Simulation summary

Formula; System; Theory; Wiberg index of the scissile W–N bond to the leaving group; IAO partial charge of the central W [e]; IAO-derived partial atomic charge on the N being displaced [e]; Wiberg index for the partially formed W-F bond
first transition state in the aqueous cleavage of the W-N bond of WO2(OH)-NHWO2OH (a cluster model of the oxidised surface of a nitride of W) by HF2⁻; "3 further explicit waters, etchant at 1 mol/L, a path on which the metal first binds the new group; at this point: W-F forms and H transfer"; ωB97M-V/SMD//B3LYP-D4; 0.44; 2.05; -0.94; 0.04